- monoclinic HfO2 in P21/c, interstitial C, net spin 0 μB at charge 0 and 1 μB at charge -1, in a metastable form at charge 0: r²SCAN + one-dimensional multiphonon theory with HSE06 coupling (remark: one charge is never the lowest (negative U); from an extrapolated curve; depends on where the coupling is taken; such values missed their lab check badly, and real capture can be far faster) direct NMP electron capture cross section, 300 K, charge state 0 8.7e-15 cm²